Calculated properties

| crystal | method | remark | separated-electrode WF [eV] | unrelaxed work of separation [J m⁻²] |
|---|---|---|---|---|
| crystalline Al on top of a-Al2O3, interfacial oxygen 2 nm⁻² | r2SCAN meta-GGA | a learned potential made the glass | 4.098 | 1.579 |